DFT results

Q: What does rVV10 give for a sheet of AlB3N4 (remark: doubtful: it includes the strain energy of another functional's geometry)?
A: The formation energy per atom is -0.93 eV per atom.

Q: What does rev-vdW-DF2 give for MoO3-II (P21/m)?
A: The formation energy per atom is -2.08 eV per atom.
When MoO3 (molybdite, Pnma) is measured, the formation enthalpy is -1.931 eV/atom (298 K).

Q: What does MACE-MPA-0 (machine-learned potential) give for tetragonal SnTiBa2O6 (P4/mmm)?
A: The formation energy per atom is -2.77 eV per atom.

Q: What does PET-MAD-S 1.6 (machine-learned potential) give for monoclinic Pb2Au4As3Sb (Cm)?
A: The formation energy per atom is 0.05 eV per atom.

Task: estimate the SevenNet-0 (machine-learned potential) result for wurtzite GaAs.
Answer: formation energy per atom -0.35 eV per atom
Measurements on GaAs (F-43m) find a formation enthalpy of -71 kJ/mol (298 K).

Q: What does DFT-PBEsol give for a sheet of Nb3S3Te2Se?
A: The formation energy per atom is -0.83 eV per atom.

Q: What does DFT (LDA) give for monoclinic BiSbAs2O8 (Pm) (remark: doubtful: it includes the strain energy of another functional's geometry)?
A: The formation energy per atom is -1.59 eV per atom.

Q: What does DFT-r2SCAN give for hexagonal Nb3Ti7Si6 (P-62m)?
A: The formation energy per atom is -0.76 eV per atom.

Q: What does DFT-PBEsol give for trigonal Al3PAs2 (P3m1)?
A: The formation energy per atom is -0.47 eV per atom.

Q: What does PET-OMat-S (machine-learned potential) give for HfTiGeSi3 (C2)?
A: The formation energy per atom is -0.45 eV per atom.

Task: estimate the MACE-MPA-0 (machine-learned potential) result for MgAl2O4 spinel (Fd-3m).
Answer: formation energy per atom -3.13 eV per atom
Experiment gives it a formation enthalpy of -553.1 kcal/mol, or -3.426 eV/atom (spinel, 298.15 K, equilibrium).

Q: What does DFT (LDA) give for orthorhombic SrBaSi12 (Amm2)?
A: The formation energy per atom is -0.16 eV per atom.

Task: estimate the DFT-PBE result for hexagonal In2ZnMg3 (P-62m).
Answer: formation energy per atom -0.04 eV per atom

Q: What does WC give for Sc2InGaSi4O14 (C2) (remark: doubtful: it includes the strain energy of another functional's geometry)?
A: The formation energy per atom is -2.77 eV per atom.

Q: What does PET-OMAD-S (machine-learned potential) give for rhombohedral Zr2Hf2CN3 (R3m)?
A: The formation energy per atom is -1.75 eV per atom.

Task: estimate the RPBE result for YFeNiSi2 (I-4m2) (remark: doubtful: it includes the strain energy of another functional's geometry).
Answer: formation energy per atom -0.68 eV per atom

Task: estimate the PET-OMat-S+D3(BJ) (machine-learned potential) result for a sheet of Sn3S4Se2 (Cm) (1 layer).
Answer: formation energy per atom -0.40 eV per atom

Q: What does MACE-MPA-0 (machine-learned potential) give for monoclinic Hf2Ta3C5 (Cm)?
A: The formation energy per atom is -0.26 eV per atom.

Q: What does r²SCAN+rVV10 give for Mg4I5Br3 (Cm) (remark: doubtful: it includes the strain energy of another functional's geometry)?
A: The formation energy per atom is -1.63 eV per atom.

Task: estimate the PET-OMat-S (machine-learned potential) result for wurtzite GaP (P63mc).
Answer: formation energy per atom -0.42 eV per atom
Experiment gives GaP (sphalerite, F-43m) a formation enthalpy of -24.4 kcal/mol (298 K, dissociation pressure).

Q: What does DFT-PBE give for rhombohedral Sc2O3 (R3m) (remark: doubtful: it includes the strain energy of another functional's geometry)?
A: The formation energy per atom is -3.41 eV per atom.
Experiment gives Sc2O3 (Ia-3) a formation enthalpy of -1909.9 kJ/mol (298 K).

Q: What does MACE-MPA-0 (machine-learned potential) give for orthorhombic Ag2GeS3 (Cmc21)?
A: The formation energy per atom is -0.23 eV per atom.
In the lab, it shows a formation enthalpy of -198 kJ/mol, or -0.342 eV/atom (298 K, EMF).

Q: What does PET-OMat-S (machine-learned potential) give for Sb2STe2 (C2/m)?
A: The formation energy per atom is -0.13 eV per atom.

Q: What does DFT-r2SCAN give for triclinic ZnSn3O4 (P-1)?
A: The formation energy per atom is -1.32 eV per atom.